First-principles data

BEEF-vdW run on Ta2RuNi [P4/mmm] finished: lowest optical phonon at the zone centre (negative if imaginary) = 94.42 cm⁻¹
HISS run on VNbC2 [P-6m2], in the TaNbC2 lattice finished: lowest optical phonon at the zone centre (negative if imaginary) = 237.7 cm⁻¹
PET-OMat-S (machine-learned potential) run on NbV5 [Cmmm] finished: lowest optical phonon at the zone centre (negative if imaginary) = 120.5 cm⁻¹
HSE06 hybrid DFT run on Ru2Ga2Ge [P-3m1] finished: lowest optical phonon at the zone centre (negative if imaginary) = 120.7 cm⁻¹